Computed values

| formula | case | theory | remark | result |
|---|---|---|---|---|
| yttrium-doped Hf0.5Zr0.5O2 in the polar Pca2_1 phase, Y on 6.25% of cation sites with compensating V_O on 1.56% of O sites | zero stress, single Hf15Zr15Y2O63 SQS, single domain, axis 1 ∥ long axis, axis 3 ∥ P (fluorite reference) | DFT-LDA | not checked against measurements | piezoelectric constant e33 -1.52 C/m²; piezoelectric constant e31 -0.89 C/m²; piezoelectric constant e32 -1.46 C/m²; piezoelectric constant e15 -0.10 C/m²; piezoelectric constant e24 0.72 C/m² |
| wurtzite AlN with 25% In on the cation sublattice, the In atoms occupying only every other basal plane | no external stress, supercell composition Al36In12N48, one polar domain | HSE06 hybrid DFT | not checked against measurements | piezoelectric constant e33 1.19 C/m²; piezoelectric constant e31 -0.55 C/m²; piezoelectric constant e15 -0.38 C/m²; piezoelectric constant e31,f of a clamped film -0.89 C/m² |
| cation-deficient wurtzite Al0.67Sc0.33N with 2.08% of cation sites vacant to compensate Si on 6.25% of cation sites | zero stress, one Al28Sc16Si3N48 special quasirandom structure (SQS), single-domain | r²SCAN+rVV10 | not checked against measurements | piezoelectric constant e33 2.40 C/m²; piezoelectric constant e31 -0.64 C/m²; piezoelectric constant e15 -0.31 C/m²; piezoelectric constant e31,f of a clamped film -2.11 C/m² |
| lead-doped HfO2 in the polar Pca2_1 phase, Pb on 3.12% of cation sites with compensating V_O on 1.56% of O sites | zero stress, single Hf31PbO63 SQS, single domain, axis 1 ∥ long axis, axis 3 ∥ P (fluorite reference) | DFT (PBEsol) | not checked against measurements | piezoelectric constant e33 -1.28 C/m²; piezoelectric constant e31 -1.56 C/m²; piezoelectric constant e32 -1.51 C/m²; piezoelectric constant e15 -0.23 C/m²; piezoelectric constant e24 0.65 C/m² |
| Al0.75Sc0.25N (wurtzite), Ca content 4.17% and Si content 4.17% of cation sites | zero stress, one Al32Sc12Si2Ca2N48 special quasirandom structure (SQS), single-domain | DFT (PBEsol) | not checked against measurements | piezoelectric constant e33 2.30 C/m²; piezoelectric constant e31 -0.71 C/m²; piezoelectric constant e15 -0.32 C/m²; piezoelectric constant e31,f of a clamped film -2.00 C/m² |
| polar orthorhombic (Pca21) Hf0.5Zr0.5O2 with La on 6.25% of the cation sites, Ge on 3.12% of the cation sites and compensating vacancies on 1.56% of the O sites | stress-free, one quasi-random Zr15Hf14La2GeO63 cell, single domain, axis 1 the long one and 3 along the polarization as counted from fluorite | DFT-LDA | not checked against measurements | piezoelectric constant e33 -1.33 C/m²; piezoelectric constant e31 -0.65 C/m²; piezoelectric constant e32 -1.18 C/m²; piezoelectric constant e15 0.02 C/m²; piezoelectric constant e24 0.84 C/m² |
| scandium-doped Hf0.5Zr0.5O2 in the polar Pca2_1 phase, Sc on 6.25% of cation sites with compensating V_O on 1.56% of O sites | (111) film with εxx = εyy = -1% in the film plane, one quasirandom Hf15Zr15Sc2O63 supercell, monodomain, index 1 for the long axis, index 3 for the polarization direction relative to fluorite | DFT-LDA | not checked against measurements | piezoelectric constant e33 -1.55 C/m²; piezoelectric constant e31 -0.75 C/m²; piezoelectric constant e32 -1.44 C/m²; piezoelectric constant e15 -0.08 C/m²; piezoelectric constant e24 0.75 C/m² |
| In-doped wurtzite GaN with In on 33.3% of cation sites | single-domain (0001) epitaxial film, -1% biaxial strain, alloy modeled by one Ga32In16N48 SQS | DFT-LDA | not checked against measurements | piezoelectric constant e33 0.86 C/m²; piezoelectric constant e31 -0.62 C/m²; piezoelectric constant e15 -0.43 C/m²; piezoelectric constant e31,f of a clamped film -0.88 C/m² |
| AlN (wurtzite), Ca content 4.17% and Sn content 4.17% of cation sites | zero stress, one Al44Ca2Sn2N48 special quasirandom structure (SQS), single-domain | r²SCAN+rVV10 | not checked against measurements | piezoelectric constant e33 1.55 C/m²; piezoelectric constant e31 -0.61 C/m²; piezoelectric constant e15 -0.35 C/m²; piezoelectric constant e31,f of a clamped film -1.10 C/m² |
| barium-doped ZrO2 in the polar Pca2_1 phase, Ba on 3.12% of cation sites with compensating V_O on 1.56% of O sites | (111) film with εxx = εyy = -3% in the film plane, one quasirandom Zr31BaO63 supercell, monodomain, index 1 for the long axis, index 3 for the polarization direction relative to fluorite | DFT-LDA | not checked against measurements | piezoelectric constant e33 -3.26 C/m²; piezoelectric constant e31 -0.99 C/m²; piezoelectric constant e32 -2.45 C/m²; piezoelectric constant e15 -0.09 C/m²; piezoelectric constant e24 0.74 C/m² |
| Sc- and Ta-codoped o-HfO2 (Pca2₁), Sc at 3.12% and Ta at 3.12% of the cation sublattice | zero stress, single Hf30ScTaO64 SQS, single domain, axis 1 ∥ long axis, axis 3 ∥ P (fluorite reference) | r²SCAN+rVV10 | not checked against measurements | piezoelectric constant e33 -1.38 C/m²; piezoelectric constant e31 -1.63 C/m²; piezoelectric constant e32 -1.46 C/m²; piezoelectric constant e15 -0.25 C/m²; piezoelectric constant e24 0.64 C/m² |
| indium-doped ZrO2 in the polar Pca2_1 phase, In on 6.25% of cation sites with compensating V_O on 1.56% of O sites | (001) film with εxx = εyy = 0% in the film plane, one quasirandom Zr30In2O63 supercell, monodomain, index 1 for the long axis, index 3 for the polarization direction relative to fluorite | DFT (PBEsol) | not checked against measurements | piezoelectric constant e33 -1.29 C/m²; piezoelectric constant e31 -1.35 C/m²; piezoelectric constant e32 -1.51 C/m²; piezoelectric constant e15 -0.15 C/m²; piezoelectric constant e24 0.74 C/m² |
| Pca21-phase Hf0.5Zr0.5O2 with magnesium on 3.12% of its cation sites, 1.56% of its O sites vacant to compensate and a further 3.12% vacant without compensation | zero stress, single Zr16Hf15MgO61 SQS, single domain, axis 1 ∥ long axis, axis 3 ∥ P (fluorite reference) | r²SCAN+rVV10 | not checked against measurements | piezoelectric constant e33 -1.35 C/m²; piezoelectric constant e31 -0.92 C/m²; piezoelectric constant e32 -1.25 C/m²; piezoelectric constant e15 -0.02 C/m²; piezoelectric constant e24 0.88 C/m² |
| AlN (wurtzite), Mg content 8.33% and Si content 8.33% of cation sites | single-domain (0001) epitaxial film, 0% biaxial strain, alloy modeled by one Al40Mg4Si4N48 SQS | DFT-LDA | not checked against measurements | piezoelectric constant e33 1.64 C/m²; piezoelectric constant e31 -0.65 C/m²; piezoelectric constant e15 -0.37 C/m²; piezoelectric constant e31,f of a clamped film -1.18 C/m² |
| Pca2_1 ZrO2 with 12.5 cat.% La clustered on adjacent cation sites and compensating V_O on 3.12% of O sites | stress-free Zr28La4O62 cell, monodomain, 1 = long axis, 3 = polarization direction with fluorite as the nonpolar reference | r²SCAN+rVV10 | not checked against measurements; the polar phase is strongly distorted | piezoelectric constant e33 1.24 C/m²; piezoelectric constant e31 1.29 C/m²; piezoelectric constant e32 -1.17 C/m²; piezoelectric constant e15 0.96 C/m²; piezoelectric constant e24 1.07 C/m² |
| wurtzite GaN with substitutional Mg on 12.5% of cations, charge-compensated by N vacancies on 4.17% of the N sublattice | zero stress, one Ga42Mg6N46 special quasirandom structure (SQS), single-domain | DFT (PBEsol) | not checked against measurements; the gap is narrow, which makes responses unsure | piezoelectric constant e33 0.99 C/m²; piezoelectric constant e31 -0.49 C/m²; piezoelectric constant e15 -0.34 C/m²; piezoelectric constant e31,f of a clamped film -0.77 C/m² |
| polar orthorhombic HfO2 with Ce substituting for 6.25% of the cations | zero stress, single Hf30Ce2O64 SQS, single domain, axis 1 ∥ long axis, axis 3 ∥ P (fluorite reference) | HSE06 hybrid DFT | not checked against measurements | piezoelectric constant e33 -1.36 C/m²; piezoelectric constant e31 -1.86 C/m²; piezoelectric constant e32 -1.44 C/m²; piezoelectric constant e15 -0.29 C/m²; piezoelectric constant e24 0.54 C/m² |
| Gd–Ce co-doped polar o-phase Hf0.5Zr0.5O2 (Pca2_1) with Gd on 6.25% and Ce on 3.12% of cation sites, compensated by vacancies on 1.56% of O sites | zero stress, single Zr15Hf14Gd2CeO63 SQS, single domain, axis 1 ∥ long axis, axis 3 ∥ P (fluorite reference) | HSE06 hybrid DFT | not checked against measurements | piezoelectric constant e33 -1.19 C/m²; piezoelectric constant e31 -1.54 C/m²; piezoelectric constant e32 -1.48 C/m²; piezoelectric constant e15 -0.21 C/m²; piezoelectric constant e24 0.58 C/m² |
| wurtzite Al0.67Sc0.33N with substitutional Be on 12.5% of cations, charge-compensated by N vacancies on 4.17% of the N sublattice | zero stress, one Al26Sc16Be6N46 special quasirandom structure (SQS), single-domain | DFT-LDA | not checked against measurements | piezoelectric constant e33 3.14 C/m²; piezoelectric constant e31 -0.62 C/m²; piezoelectric constant e15 -0.16 C/m²; piezoelectric constant e31,f of a clamped film -3.09 C/m² |
| wurtzite GaN with Sc on 50% of the cation sites | (0001) film at 0% biaxial strain, one quasi-random Ga24Sc24N48 cell, single domain | r²SCAN+rVV10 | not checked against measurements | piezoelectric constant e33 2.75 C/m²; piezoelectric constant e31 -0.62 C/m²; piezoelectric constant e15 -0.19 C/m²; piezoelectric constant e31,f of a clamped film -3.03 C/m² |
| wurtzite AlN with Mg on 8.33% of the cation sites and Ti on 8.33% of the cation sites | (0001) film at +3% biaxial strain, one quasi-random Al40Mg4Ti4N48 cell, single domain | r2SCAN meta-GGA | not checked against measurements | piezoelectric constant e33 2.61 C/m²; piezoelectric constant e31 -0.41 C/m²; piezoelectric constant e15 -0.06 C/m²; piezoelectric constant e31,f of a clamped film -1.71 C/m² |
| wurtzite ZnO with substitutional Na on 4.17% of cations, charge-compensated by O vacancies on 2.08% of the O sublattice | zero stress, one Zn46Na2O47 special quasirandom structure (SQS), single-domain | DFT (PBEsol) | not checked against measurements | piezoelectric constant e33 1.23 C/m²; piezoelectric constant e31 -0.62 C/m²; piezoelectric constant e15 -0.47 C/m²; piezoelectric constant e31,f of a clamped film -1.26 C/m² |
| ytterbium-doped ZrO2 in the polar Pca2_1 phase, Yb on 18.8% of cation sites with compensating V_O on 4.69% of O sites | zero stress, single Zr26Yb6O61 SQS, single domain, axis 1 ∥ long axis, axis 3 ∥ P (fluorite reference) | DFT (PBEsol) | not checked against measurements; the polar phase is strongly distorted; functionals disagree widely | piezoelectric constant e33 0.28 C/m² |
| wurtzite AlN with Zn on 16.7% of the cation sites and Zr on 16.7% of the cation sites | stress-free, one quasi-random Al32Zn8Zr8N48 cell, single domain | DFT (PBEsol) | not checked against measurements | piezoelectric constant e33 2.22 C/m²; piezoelectric constant e31 -0.71 C/m²; piezoelectric constant e15 -0.34 C/m²; piezoelectric constant e31,f of a clamped film -1.83 C/m² |
| Lu- and Ta-codoped o-HfO2 (Pca2₁), Lu at 3.12% and Ta at 3.12% of the cation sublattice | zero stress, single Hf30LuTaO64 SQS, single domain, axis 1 ∥ long axis, axis 3 ∥ P (fluorite reference) | DFT (PBEsol) | not checked against measurements | piezoelectric constant e33 -1.33 C/m²; piezoelectric constant e31 -1.60 C/m²; piezoelectric constant e32 -1.40 C/m²; piezoelectric constant e15 -0.23 C/m²; piezoelectric constant e24 0.69 C/m² |
| Sc-doped wurtzite GaN with Sc on 41.7% of cation sites | single-domain (0001) epitaxial film, +2% biaxial strain, alloy modeled by one Ga28Sc20N48 SQS | r²SCAN+rVV10 | not checked against measurements | piezoelectric constant e33 2.90 C/m²; piezoelectric constant e31 -0.52 C/m²; piezoelectric constant e15 -0.13 C/m²; piezoelectric constant e31,f of a clamped film -2.85 C/m² |
| polar orthorhombic (Pca21) HfO2 with Mn on 3.12% of the cation sites and compensating vacancies on 1.56% of the O sites | stress-free, one quasi-random Hf31MnO63 cell, single domain, axis 1 the long one and 3 along the polarization as counted from fluorite | DFT-LDA | not checked against measurements | piezoelectric constant e33 -1.36 C/m²; piezoelectric constant e31 -1.18 C/m²; piezoelectric constant e32 -1.35 C/m²; piezoelectric constant e15 -0.15 C/m²; piezoelectric constant e24 0.68 C/m² |
| wurtzite Al0.75Sc0.25N co-doped with Zn on 2.08% of cation sites and O on 2.08% of anion sites | zero stress, one Al35Sc12ZnN47O special quasirandom structure (SQS), single-domain | HSE06 hybrid DFT | not checked against measurements | piezoelectric constant e33 2.26 C/m²; piezoelectric constant e31 -0.71 C/m²; piezoelectric constant e15 -0.28 C/m²; piezoelectric constant e31,f of a clamped film -1.90 C/m² |
| Y-doped wurtzite Al0.67Sc0.33N with Y on 12.5% of cation sites | zero stress, one Al26Sc16Y6N48 special quasirandom structure (SQS), single-domain | DFT-LDA | not checked against measurements | piezoelectric constant e33 3.19 C/m²; piezoelectric constant e31 -0.88 C/m²; piezoelectric constant e15 -0.25 C/m²; piezoelectric constant e31,f of a clamped film -3.51 C/m² |
| polar orthorhombic Hf0.25Zr0.75O2 with Ge substituting for 3.12% of the cations | zero stress, single Zr24Hf7GeO64 SQS, single domain, axis 1 ∥ long axis, axis 3 ∥ P (fluorite reference) | r²SCAN+rVV10 | not checked against measurements | piezoelectric constant e33 -1.68 C/m²; piezoelectric constant e31 -1.92 C/m²; piezoelectric constant e32 -1.84 C/m²; piezoelectric constant e15 -0.31 C/m²; piezoelectric constant e24 0.78 C/m² |
| boron-doped Hf0.5Zr0.5O2 in the polar Pca2_1 phase, B on 12.5% of cation sites with compensating V_O on 3.12% of O sites | zero stress, single Hf14Zr14B4O62 SQS, single domain, axis 1 ∥ long axis, axis 3 ∥ P (fluorite reference) | r²SCAN+rVV10 | not checked against measurements | piezoelectric constant e33 -0.96 C/m²; piezoelectric constant e31 -1.13 C/m²; piezoelectric constant e32 -0.73 C/m²; piezoelectric constant e15 -0.18 C/m²; piezoelectric constant e24 0.33 C/m² |
| yttrium-doped HfO2 in the polar Pca2_1 phase, Y on 12.5% of cation sites with compensating V_O on 3.12% of O sites | (001) film with εxx = εyy = 0% in the film plane, one quasirandom Hf28Y4O62 supercell, monodomain, index 1 for the long axis, index 3 for the polarization direction relative to fluorite | DFT (PBEsol) | not checked against measurements | piezoelectric constant e33 -0.71 C/m²; piezoelectric constant e31 -0.16 C/m²; piezoelectric constant e32 -1.00 C/m²; piezoelectric constant e15 0.19 C/m²; piezoelectric constant e24 0.67 C/m² |